{"compound": "zero-bias junction of FE Hf₀.₅Zr₀.₅O₂(001) (Pca2_1) with Ti-terminated TiN(111) on both sides", "system": "8 cation planes thick, ordered alloy, rock-salt TiN strained to fit the film, abrupt single-domain model, polarization counted from cubic fluorite, with V in place of all the outermost cations and 1/2 O added for each outermost cation at its top interface, polarized away from the top interface, planes counted from the interface that the polarization points away from", "method": "r2SCAN+rVV10", "remark": "not checked against measurements; some inner layers became distorted", "out-of-plane polar displacement of cations relative to anions in cation layer 7 [Å]": 0.12}
{"compound": "a shorted capacitor of wurtzite Al0.67Sc0.33N (0001) between Ti-ended TiN(111) electrodes", "system": "8 cation planes thick, ordered alloy with zigzag chains of the rarer cation, rock-salt TiN strained to fit the film, single domain, with In in place of all the outermost cations at its top interface, polarized away from the top interface, planes counted from the interface that the polarization points away from", "method": "r2SCAN+rVV10", "remark": "not checked against measurements; the electrode is strained by up to 5.6%; an interface reacted", "out-of-plane polar displacement of cations relative to anions in cation layer 7 [Å]": 0.49, "out-of-plane polar displacement of cations relative to anions in cation layer 8 [Å]": 0.52}
{"compound": "shorted Al₀.₈₆Sc₀.₁₄N thin-film capacitor (wurtzite structure, (0001) orientation) with MoN(0001) electrodes terminated by nitrogen", "system": "8 cation planes thick, ordered alloy with zigzag chains of the rarer cation, NiAs-type MoN strained to fit the film, abrupt single-domain model, planes counted from the interface that the polarization points away from", "method": "r2SCAN+rVV10", "remark": "not checked against measurements; an electrode reconstructed", "out-of-plane polar displacement of cations relative to anions in cation layer 7 [Å]": 0.57, "out-of-plane polar displacement of cations relative to anions in cation layer 8 [Å]": 0.62}